Within rVV10, a two-dimensional structure of MoTe4Br in P-1 (number of layers: 1) is found to have an electron affinity of 4.32 eV.